Calculated properties

compound & space group & system & theory & result \\
\hline
AgF & P63/mmc & - & PET-OMAD-S (machine-learned potential) & lowest zone-center optical phonon frequency (negative if imaginary) 50.16 1/cm \\
hexagonal Mo$_{4}$ZnAlC$_{2}$ & P$\bar{6}$m2 & - & PET-MAD-S 1.6 (machine-learned potential) & G$_{VRH}$ 94.15 GPa; VRH-averaged elastic modulus E 237.1 GPa; elastic constant C$_{11}$ 267.1 GPa; elastic constant C$_{12}$ 87.10 GPa; elastic constant C$_{13}$ 121.3 GPa; elastic constant C$_{33}$ 291.5 GPa \\
Sc2NiAs & Amm2 & -3% biaxial strain in the (001) plane & HSE06 hybrid DFT & computed VBM–CBM gap 0.00 eV \\
ZrTeHBr & R3m & - & r2SCAN meta-GGA & computed minimum direct band gap 2.046 eV \\